We ran HSE06 on r²SCAN geometries on an In atom (bonded to 6 O at 2.07 to 2.30 Å) in non-crystalline InGaZnO4 formed by cooling at 270 kelvin per picosecond (quenched sample no. 2, free of defects) (remark: such values missed their lab check, which had only other elements; a learned potential made the glass) and found that its ¹¹⁵In C_Q is -140 MHz. When the Mg_Si-C_O complex in alpha-quartz SiO2 (C1-symmetric defect with net charge +1) is calculated with PBEsol at r²SCAN's lattice, the shortest defect bond length d_C-O from a single-k-point calculation in the 72-site supercell is 1.348 angstrom.